DFT results

crystal & space group & method & result & measured \\
\hline
anatase TiO2 & I41/amd & MACE-MPA-0 (machine-learned potential) & modulus of rigidity (Hill average) 55.64 GPa; modulus of elasticity (Hill average) 151.0 GPa; energy per atom referenced to the Pbcn structure -35.12 meV/atom; Poisson's ratio (Voigt–Reuss–Hill average) 0.357; longitudinal wave velocity of the polycrystalline aggregate 8.174 km s⁻¹; polycrystalline transverse sound velocity 3.855 km s⁻¹ & TiO2 (phase not stated): Young's modulus = 284.2 GPa (ceramic, pore-free); TiO2 (rutile, P42/mnm): shear modulus = 111 GPa, Poisson's ratio = 0.27, longitudinal speed of sound = 9.2 km/s (single crystal, 298 K, Hill average from single-crystal constants, Brillouin scattering), transverse speed of sound = 5.138 km/s (single crystal, 298 K, Hill average from single-crystal constants, ultrasonic pulse) \\
orthorhombic VFeIr₂ & No. 47 & SevenNet-0 (machine-learned potential) & modulus of rigidity (Hill average) 57.30 GPa; modulus of elasticity (Hill average) 159.1 GPa; Poisson's ratio (Voigt–Reuss–Hill average) 0.389; longitudinal wave velocity of the polycrystalline aggregate 4.577 km s⁻¹; polycrystalline transverse sound velocity 1.954 km s⁻¹; Debye temperature derived from elastic moduli 275.5 K & - \\
rhombohedral HgB₂GeO₆ & No. 148 & MACE-MPA-0 (machine-learned potential) & modulus of rigidity (Hill average) 40.09 GPa; modulus of elasticity (Hill average) 108.9 GPa; C11 282.2 GPa; C12 113.1 GPa; C13 79.19 GPa; C33 138.1 GPa & - \\
trigonal Pb₄Cd₂Se₅Te & No. 164 & PET-OMat-S (machine-learned potential) & modulus of rigidity (Hill average) 19.52 GPa; modulus of elasticity (Hill average) 51.46 GPa; C11 70.09 GPa; C12 35.02 GPa; C13 36.41 GPa; C33 68.93 GPa & - \\